LiLa2AuO2Te2 in P-4m2 by DFT (PBEsol) -> computed widest DOS gap near the Fermi level E$_{F}$ 1.286 eV, computed highest occupied to lowest unoccupied eigenvalue gap 1.286 eV
CuPt$_{5}$ in #12, (1 0 0) face, 11.6 Å film by r2SCAN meta-GGA -> vacuum work function 5.78 eV
Ca2Rh3Ni in R-3m by AM05 -> average DOS within approximately ±0.4 eV of the Fermi level 0.967 states/eV per atom
Al$_{3}$As$_{4}$In$_{5}$Sb$_{4}$ in #160, neutral Al antisite on the In site (site 3 of 5), 64-atom cell by DFT-LDA -> computed highest occupied to lowest unoccupied eigenvalue gap 0.000 eV
Cu$_{5}$PdTiY in #25 by r2SCAN meta-GGA -> V/N 14.8 Å3/atom
ordered FrBr$_{0.4}$I$_{0.6}$ in #12, (1 1 0) face, 10.1 Å film by HSE06 hybrid DFT -> surface formation energy 0.17 J/m2
gamma-InSe in R3m, Fe substituting for Se (site 1 of 2), 1 in 14 by PBEsol+SOC (remark: doubtful: the moment doesn't fit the electron count, so bands are partly filled on this k-mesh) -> net μ$_{spin}$ per cell 2.323 Bohr magnetons, largest single-site spin moment (m$_{max}$) 2.752 Bohr magnetons, largest single-atom μ$_{orb}$ (magnitude) 0.857 Bohr magnetons
IrRhIn2 in Fm-3m, (110) surface, 6.8 Å film by r²SCAN+SOC -> computed energy band gap 0.00 eV
AlAs$_{2}$In$_{3}$Sb$_{2}$ in #25, neutral Al vacancy, 32-atom cell by HSE06 hybrid DFT -> computed widest DOS gap near the Fermi level E$_{F}$ 0.406 eV, computed highest occupied to lowest unoccupied eigenvalue gap 0.000 eV
Ir$_{3}$Si in #140, (1 0 1) face, 10.9 Å film by DFT (PBEsol) -> surface formation energy 2.63 J/m2
GaNi$_{4}$Pt$_{4}$, (100) film, about 8 Å thick (on the ordered crystal's own axes) by HSE06 hybrid DFT (remark: doubtful) -> magnetic moment per atom 0.55 μ_B/atom
Mo$_{3}$Si$_{4}$Ti$_{2}$ in #14 by AM05 -> computed energy band gap 0.00 eV